| Crystal | Space group | Case | expt. | Theory | Remark | Result |
|---|---|---|---|---|---|---|
| tetragonal Ca₄YSe₅ | I4/m | (100) slab, 9.2 Å thick layer | - | DFT (LDA) | doubtful | D(E) averaged from about 0.2 eV below to about 0.2 eV above EF 0.425 states/eV per atom |
| Ga5N2P3 | Imm2 | (100) surface, 3.6 Å film | - | DFT (LDA) | doubtful: it includes the strain energy of another functional's geometry | surface energy γ 0.8 J m⁻² |
| La2CuSi2 | C2/m | (010) surface, 8.4 Å film | - | HISS | doubtful: it includes the strain energy of another functional's geometry | surface energy γ 1.3 J m⁻² |
| CrB-type TaB | - | (100) slab, 8.2 Å thick layer | bulk TaB (Cmcm): band gap 0 eV (a metal, no gap) | DFT-r2SCAN | - | calculated energy gap 0.0 eV |